Compound	Case	Theory	Remark	Result
perovskite Ti3AlN	r2SCAN structure	LAK + Boltzmann transport with a constant relaxation time	the same calculation in r2SCAN missed its lab check on Hall coefficients for a constant mean free path; the lattice has imaginary phonons at 295 K in one or more functionals	ordinary Hall coefficient R0 in the weak-field limit at 295 K (negative for electron-like carriers) 6.63 ×10⁻¹⁰ m³/C
N_O point defect close to the interface of amorphous HfO2 on amorphous In3GaZn2O8	6.4 Å into the amorphous In3GaZn2O8 from interface 1	r2SCAN	one site in one model; a metastable level in HSE06; the glass itself may hold the carrier; the same calculation in HSE06 missed its lab check	0/-1 trap level above the valence band edge of amorphous In3GaZn2O8 0.92 eV
Pca2₁ ZrO2 with 6.25% Ti on the cation sites	(111) film at +2% biaxial strain, one quasi-random Zr30Ti2O64 cell, single domain, axis 1 the long one and 3 along the polarization as counted from fluorite	LDA	not checked against measurements	stiffness matrix element C11 287 GPa; stiffness matrix element C22 360 GPa; stiffness matrix element C33 359 GPa; stiffness matrix element C23 109 GPa; stiffness matrix element C13 76 GPa; stiffness matrix element C12 99 GPa
wurtzite GaN co-doped with Ca (25% of cation sites) and Hf (25% of cation sites)	stress-free, one quasi-random Ga24Ca12Hf12N48 cell	r²SCAN+rVV10	not checked against measurements	static dielectric constant perpendicular to c at fixed strain 11.09; clamped static relative permittivity along the c axis 13.76
a single Co adatom on Cu(100) with In in a quarter of its top layer	-	r²SCAN+rVV10	not checked against measurements; the adatom is metastable, as it's lower once it enters or rearranges the surface; the added element's arrangement is assumed	lowest hopping diffusion barrier 0.565 eV; activation energy for adatom exchange with a surface atom 0.339 eV
clean molybdenum (110) surface	reaction Mo(NtBu)2(NMe2)2 → Mo(NtBu)(NMe2)2* + NtBu* (Mo(NtBu)2(NMe2)2 = bis(tert-butylimido)bis(dimethylamido)molybdenum) at a full inhibitor layer of pyridine (bound by pyridine → C5H4N* + ½ H2; 4.6 per nm²), 1.54 nm² cell, gas at 10 Pa	transition-state theory on optB88-vdW//r²SCAN+rVV10	not checked against measurements; from a constrained structure, not a true saddle; the inhibitors move aside, over an unknown barrier; with estimated vibrations	log10 of the surface reaction rate constant relative to the adsorbed state, k in s⁻¹, T = 250 °C -75.0
aqueous conversion of [Cd(NH2OH)2(H2O)5]²⁺ (distorted pentagonal bipyramidal, singlet, ligand bound by 1 O on N and 1 amine N, protonated at O on N and amine N) to [Cd(NH2OH)2(H2O)3]²⁺ (trigonal bipyramidal, singlet, ligand bound by 2 amine N, protonated at O on N ×2)	balanced by liquid water; ligand, in any protonation state: hydroxylamine	ωB97M-V/SMD//B3LYP-D4 with no outer waters	not checked against measurements	change in standard Gibbs free energy at 25 °C -3.0 kJ mol⁻¹
aqueous-phase oxidation of Si(OH)3-SiH2OH (a model cluster for silicon) by HO2⁻ at the Si-Si bond	3 further explicit waters, etchant at 1 mol/L, multistep oxidation	LC-ωPBE-D3(BJ)/SMD//B3LYP-D4	this method missed its lab check; no saddle was found, so a constrained structure stands in for it	free energy of the Si–O bond-forming transition state TS1 relative to the isolated reactants at 25 °C 14.1 kJ mol⁻¹
polar orthorhombic (Pca21) Hf0.5Zr0.5O2 with Mg on 6.25% of the cation sites and compensating vacancies on 3.12% of the O sites	(001) film at -2% biaxial strain, one quasi-random Hf15Zr15Mg2O62 cell, single domain, axis 1 the long one and 3 along the polarization as counted from fluorite	r²SCAN+rVV10	not checked against measurements	stiffness matrix element C11 392 GPa; stiffness matrix element C22 404 GPa; stiffness matrix element C33 423 GPa; stiffness matrix element C23 154 GPa; stiffness matrix element C13 119 GPa; stiffness matrix element C12 189 GPa
clean Ge(001)-2×1, with its top layer of Si	reaction SiH2Cl2(g) → SiH2Cl* + Cl* (dissociative adsorption; the two halves go to the two atoms of one dimer) at whichever two nearby dimer atoms give the lowest path (bare Si and bare Si), 2.56 nm² cell	RPBE//r²SCAN+rVV10	r2SCAN+rVV10 missed its lab check on barriers	activation energy with respect to the adsorbed reactant 0.04 eV; TS energy vs. separated reactants 0.20 eV; ΔE‡_rev 1.72 eV; overall reaction barrier, maximum energy rise from any state to a subsequent state 0.20 eV
gaseous AlH3(OMe2)⁺	doublet, cation of: (dimethyl ether)trihydridoaluminium	ωB97X-D3(BJ)	-	largest hydrogen–aluminum–oxygen bond angle 112 °
bare amorphous InGaZnO4	surface Zn atom (bonded to 3 O, and to F of the adsorbate; 1.6 Å below the adsorbate-free surface's top heavy atom) beside intact adsorbed WF6, coverage 0.86 per nm²	PBEsol ΔSCF on r²SCAN+rVV10 geometries	its lab check passed, but had no case like this; one small patch, and a learned potential made the glass; partly dissociated, with a bond stretched by over 18%; a bond of the surface opens	Zn 2p3/2 CLS relative to the substrate component 0.43 eV
4H-SiC	interstitial N (N_i), 4H polytype, charge +2, spin 1/2, about Cs symmetry, nucleus: Si with 4 C at 1.84 to 1.90 Å, 2.65 Å from the atom with the most spin	PBEsol on HSE06 geometries	-	atomic spin population (Voronoi partitioning) 0.056 electrons
Ru(0001) (bare) versus SiOCH, represented by methylated amorphous SiO2 with 2.8 Si–CH3 and 1.4 OH per nm²	initial uptake of (2,4-dimethylpentadienyl)(ethylcyclopentadienyl)ruthenium after the inhibitor (dimethylamino)trimethylsilane (100 Pa; a layer with a one-molecule gap in each cell wherever it stays, which leaves SiOCH with none), precursor at 10 Pa	transition-state theory on optB88-vdW//r²SCAN+rVV10 (no better than guessing on published processes)	r2SCAN+rVV10 missed its lab check on sticking probabilities; first steps on ideal surfaces, not a film's selectivity; one patch of a glass that a learned potential made; the limits are for a further step that takes 1 s or no time; the slab may have a lower form; this approach missed its lab check on selectivity; uptake on Ru(0001) may be too high; uptake on SiOCH may be too low	lower estimate of log10 of the relative uptake rate, Ru(0001) vs. SiOCH, at T = 150 °C 7.4; upper limit of the common logarithm of the uptake rate on Ru(0001) divided by that on SiOCH, 150 °C 8.9
the reactant complex of the gas-phase ligand exchange Zn(CH3)2 + SiH3N(CH3)2 → Zn(N(CH3)2)(CH3) + SiH3CH3	singlet	PW6B95-D3(BJ)//ωB97X-D3(BJ)	not checked against measurements	H(298 K) − ΣH(free reactants, 298 K) -23.1 kJ mol⁻¹
CH2C adsorbed on Si-terminated C49-TiSi2(021) (axes a < c < b)	-	RPBE//rev-vdW-DF2	the same calculation in rev-vdW-DF2 missed its lab check	formation energy w.r.t. CH4(g) + H2(g) 2.81 eV